Simulation summary

HfZrO4 in Pc, interstitial H, net spin 0 μB at charge +1 and 1 μB at charge 0 by DFT-r2SCAN (remark: one charge is never the lowest (negative U); from an extrapolated curve; such values missed their lab check) -> reorganisation energy λ for q = 0, starting at the q = +1 equilibrium geometry 1.02 eV, dimensionless Huang–Rhys coupling constant S for the defect relaxing in charge state 0 from its charge +1 geometry 22